Simulation summary

1. SrMnF5 [C2/c], Br substituting for F (site 1 of 3), 1 in 20: r2SCAN (remark: not the ground state) substitution energy 2.9 eV